DFT results

Formula; System; Functional; Remark; Adsorption energy of the reactant before it reacts (negative values mean binding) [eV]; Reaction energy after desorption of the gaseous product, relative to the separated reactants [eV]; Reaction energy from separated reactants to adsorbed products, before desorption [eV]; Desorption energy of the gas-phase product [eV]
hydroxylated (101) surface of α-cristobalite SiO2, 4.9 OH nm⁻², all single silanols; reaction O-H* + SiMe3(OMe) → O-SiMe3* + MeOH (first ligand exchange), surface supercell of 1.63 nm²; HSE06-D3(BJ)//r2SCAN+rVV10; not checked against measurements; -0.90; -0.57; -1.34; 0.77